According to DFT-LDA, the P21/c monoclinic phase of Hf₀.₂₅Zr₀.₇₅O₂ with Ge dopants occupying 6.25% of cation sites (relaxed lattice parameters and positions (zero stress), one Zr₂₃Hf₇Ge₂O₆₄ SQS, no configurational averaging) (remark: not checked against measurements) has an ε∞ (mean) of 5.19.
According to HSE, t-phase HfO₂ (space group P42/nmc) with 12.5 cation% Ti (relaxed lattice parameters and positions (zero stress), one Hf₂₈Ti₄O₆₄ SQS, no configurational averaging) (remark: not checked against measurements; the tetragonal cell is distorted, and is tetragonal only on average; the cell is held, and may deform if free) has an ε∞ (mean) of 4.54.
At the GGA-PBEsol level, yttrium and scandium co-doped monoclinic ZrO₂ (P21/c) on 6.25% and 6.25% of cation sites respectively, with 3.12% of O sites vacant for charge compensation (relaxed lattice parameters and positions (zero stress), one Zr₂₈Y₂Sc₂O₆₂ SQS, no configurational averaging) (remark: not checked against measurements) shows an ε∞ (mean) of 5.12.
According to r²SCAN, t-phase HfO₂ (space group P42/nmc) with 6.25 cation% Sn (epitaxially strained to the (001) plane of the polar phase at -2% biaxial strain, in its own lowest-energy orientation, single Hf₃₀Sn₂O₆₄ SQS) (remark: not checked against measurements; the tetragonal cell is distorted, and is tetragonal only on average) has an ε∞ (mean) of 4.64.
At the DFT-LDA level, tetragonal (P42/nmc) ZrO2 with Ge on 6.25% of the cation sites (clamped to the polar phase's (111) plane at -1% biaxial strain, in its own lowest orientation, one quasi-random Zr30Ge2O64 cell) (remark: not checked against measurements) shows an ε∞ (mean) of 5.52.
At the r²SCAN level, tetragonal HfO₂ (P42/nmc) whose cation sites are 3.12% La and 3.12% Gd and whose O sites are 1.56% vacant for charge compensation (relaxed lattice parameters and positions (zero stress), one Hf₃₀LaGdO₆₃ SQS, no configurational averaging) (remark: not checked against measurements; the tetragonal cell is distorted, and is tetragonal only on average) shows an ε∞ (mean) of 4.69.
At the DFT-LDA level, the P21/c monoclinic phase of Hf₀.₅Zr₀.₅O₂ with Si dopants occupying 9.38% of cation sites (relaxed lattice parameters and positions (zero stress), one Zr₁₅Hf₁₄Si₃O₆₄ SQS, no configurational averaging) (remark: not checked against measurements; the monoclinic phase is strongly distorted) shows an ε∞ (mean) of 5.00.
According to HSE, Sn-doped polar orthorhombic Hf₀.₅Zr₀.₅O₂ (Pca2₁) with Sn on 18.8% of cation sites (relaxed lattice parameters and positions (zero stress), one Hf₁₃Zr₁₃Sn₆O₆₄ SQS, no configurational averaging) (remark: not checked against measurements) has an ε∞ (mean) of 4.44.
At the DFT-LDA level, tetragonal P42/nmc HfO₂ with Al and Ta substituting 12.5% and 12.5% of the cations, respectively (relaxed lattice parameters and positions (zero stress), one Hf₂₄Al₄Ta₄O₆₄ SQS, no configurational averaging) (remark: not checked against measurements; the tetragonal cell is distorted, and is tetragonal only on average) shows an ε∞ (mean) of 5.05.
At the r²SCAN+rVV10 level, tetragonal P42/nmc Hf₀.₅Zr₀.₅O₂ with Ga and Ta substituting 3.12% and 3.12% of the cations, respectively (relaxed lattice parameters and positions (zero stress), one Hf₁₅Zr₁₅GaTaO₆₄ SQS, no configurational averaging) (remark: not checked against measurements) shows an ε∞ (mean) of 4.92.
According to GGA-PBEsol, In,Ta-codoped polar orthorhombic Hf₀.₅Zr₀.₅O₂ (Pca2₁) with 3.12% In and 3.12% Ta on the cation sites (relaxed lattice parameters and positions (zero stress), one Hf₁₅Zr₁₅InTaO₆₄ SQS, no configurational averaging) (remark: not checked against measurements) has an ε∞ (mean) of 5.35.
At the HSE level, cadmium-doped HfO₂ in the polar Pca2_1 phase, Cd on 6.25% of cation sites with compensating V_O on 3.12% of O sites (relaxed lattice parameters and positions (zero stress), one Hf₃₀Cd₂O₆₂ SQS, no configurational averaging) (remark: not checked against measurements) shows an ε∞ (mean) of 4.36.
At the r²SCAN+rVV10 level, monoclinic (P21/c) ZrO₂ where Nb occupies 12.5% of the cation sites and N occupies 6.25% of the anion sites (relaxed lattice parameters and positions (zero stress), one Zr₂₈Nb₄O₆₀N₄ SQS, no configurational averaging) (remark: not checked against measurements) shows an ε∞ (mean) of 5.32.
According to HSE, tetragonal (P42/nmc) HfO2 with Fe on 6.25% of the cation sites and compensating vacancies on 1.56% of the O sites (stress-free, one quasi-random Hf30Fe2O63 cell) (remark: not checked against measurements; the tetragonal cell is distorted, and is tetragonal only on average) has an ε∞ (mean) of 4.43.
According to HSE, ytterbium-doped Hf₀.₅Zr₀.₅O₂ in the polar Pca2_1 phase, Yb on 6.25% of cation sites with compensating V_O on 1.56% of O sites (relaxed lattice parameters and positions (zero stress), one Hf₁₅Zr₁₅Yb₂O₆₃ SQS, no configurational averaging) (remark: not checked against measurements) has an ε∞ (mean) of 4.48.
According to HSE, monoclinic (P21/c) Hf0.5Zr0.5O2 with La on 18.8% of the cation sites and compensating vacancies on 4.69% of the O sites (stress-free, one quasi-random Hf13Zr13La6O61 cell) (remark: not checked against measurements; the monoclinic phase is strongly distorted) has an ε∞ (mean) of 4.24.
According to HSE, tetragonal (P42/nmc) Hf0.5Zr0.5O2 with Cr on 12.5% of the cation sites and compensating vacancies on 3.12% of the O sites (stress-free, one quasi-random Hf14Zr14Cr4O62 cell) (remark: not checked against measurements; the tetragonal cell is distorted, and is tetragonal only on average) has an ε∞ (mean) of 4.60.
At the r²SCAN level, monoclinic (P21/c) HfO2 with Co on 9.38% of the cation sites and compensating vacancies on 4.69% of the O sites (stress-free, one quasi-random Hf29Co3O61 cell) (remark: not checked against measurements) shows an ε∞ (mean) of 4.51.
According to GGA-PBEsol, monoclinic Hf₀.₅Zr₀.₅O₂ (P21/c) alloyed with Y and P at 9.38% and 9.38% of the metal sites, respectively (relaxed lattice parameters and positions (zero stress), one Hf₁₃Zr₁₃Y₃P₃O₆₄ SQS, no configurational averaging) (remark: not checked against measurements; a more distorted form of the stress-free monoclinic phase is lower) has an ε∞ (mean) of 4.87.
According to r²SCAN, the ferroelectric orthorhombic phase of HfO₂ with 6.25% Si on cation sites, the dopants filling neighbouring cation layers perpendicular to [010] one after another (Hf₃₀Si₂O₆₄ cell at its equilibrium lattice parameters) (remark: not checked against measurements; the polar phase is strongly distorted) has an ε∞ (mean) of 4.59.
According to DFT-LDA, t-Hf₀.₅Zr₀.₅O₂:Sc (P42/nmc) with 6.25% Sc on the cation sublattice and 1.56% charge-compensating V_O on the O sublattice (epitaxially strained to the (111) plane of the polar phase at +1% biaxial strain, in its own lowest-energy orientation, single Hf₁₅Zr₁₅Sc₂O₆₃ SQS) (remark: not checked against measurements) has an ε∞ (mean) of 5.34.
At the GGA-PBEsol level, tetragonal P42/nmc HfO₂ with Sc and Nb substituting 12.5% and 12.5% of the cations, respectively (relaxed lattice parameters and positions (zero stress), one Hf₂₄Sc₄Nb₄O₆₄ SQS, no configurational averaging) (remark: not checked against measurements; the tetragonal cell is distorted, and is tetragonal only on average) shows an ε∞ (mean) of 5.34.
According to GGA-PBEsol, tetragonal (P42/nmc) ZrO2 with La on 12.5% of the cation sites, Ti on 6.25% of the cation sites and compensating vacancies on 3.12% of the O sites (stress-free, one quasi-random Zr26La4Ti2O62 cell) (remark: not checked against measurements; the tetragonal cell is distorted, and is tetragonal only on average) has an ε∞ (mean) of 5.51.
At the DFT-LDA level, P42/nmc-phase Hf₀.₅Zr₀.₅O₂ with 6.25% Y cation substitution, charge-compensated by vacancies on 1.56% of O sites, plus uncompensated vacancies on another 3.12% of O sites (relaxed lattice parameters and positions (zero stress), one Hf₁₅Zr₁₅Y₂O₆₁ SQS, no configurational averaging) (remark: not checked against measurements) shows an ε∞ (mean) of 5.81.